Simulation summary

gas-phase dissociative ionization e⁻ + GaCl2(hfac) → GaCl(hfac)⁺ + Cl + 2 e⁻, hfac: hexafluoroacetylacetonato | ωB97M-V//ωB97X-D3(BJ) (remark: not checked against measurements) | 0 K thermochemical threshold energy 11.66 eV
GaN, Pᵢ, neutral spin-1/2 center, direction-averaged | r2SCAN + T-matrix and Boltzmann transport (remark: this method missed its lab check; leaves out scattering by the defect's spin or reorientation) | defect concentration n_d that lowers κ_L by 10% at 300 K 4.4e+18 cm⁻³ | defect concentration n_d that lowers κ_L by 50% at 300 K 6.1e+19 cm⁻³
a-In-Ga-O (cation ratio In:Ga = 1:5), O atom (bonded to 3 Ga; 2.66 Å from the defect) at an O vacancy holding one H (charge -1; as H on metal; the missing O was bonded to 1 In and 2 Ga; nearest metals Ga at 1.6 Å, Ga at 2.0 Å, In at 2.2 Å, Ga at 3.3 Å and Ga at 3.3 Å) | HSE06 on r2SCAN geometries (remark: such values missed their lab check; a learned potential made the glass; metals trap two of the electrons, and in HSE06 such forms are almost never as stable as charge +1) | ¹⁷O quadrupolar coupling constant C_Q 4.75 MHz
gaseous ReH, name: rhenium monohydride | binary-encounter-Bethe (BEB) theory on G0W0 levels//ωB97X-D3(BJ) (remark: not checked against measurements) | total electron impact ionisation cross-section at 8 eV 0.260 Å² | total electron impact ionisation cross-section at 10 eV 0.830 Å² | total electron impact ionisation cross-section at 12 eV 1.80 Å² | total electron impact ionisation cross-section at 15 eV 3.27 Å² | total electron impact ionisation cross-section at 20 eV 5.07 Å² | total electron impact ionisation cross-section at 30 eV 6.90 Å²